Simulation summary

T-phase (P42/nmc) Hf0.5Zr0.5O2 (001) film with 6 layers of metal ions and vacuum on both sides, indexed with a = 3.6 Å, b = 3.6 Å, c = 5.2 Å, alternating Hf/Zr planes, +1.5% in-plane biaxial strain, unpassivated by r2SCAN on r2SCAN+rVV10 geometries (remark: not checked against measurements; it may have no barrier to the lower form; only metastable) => surface energy γ (mean of both faces, relative to the equally strained crystal) 1.37 J/m², excess energy over the strain-free bulk monoclinic polymorph (P21/c) 510.9 meV per cation, abs(E_vac(top face) − E_vac(bottom face)) 0.00 eV
free-standing GeO2 in the rutile structure (P42/mnm, (001) slab, thickness = 10 cation layers), double-sided adsorption, 8 H2O per side per (2×2) cell of 78 Å² by r2SCAN on r2SCAN+rVV10 geometries (remark: the same calculation in r2SCAN+rVV10 missed its lab check) => surface energy γ (mean of both faces, relative to the crystal and free H2O at 0 K) -0.41 J/m², E_ads per H2O on the clean slab (negative if exothermic) -1.643 eV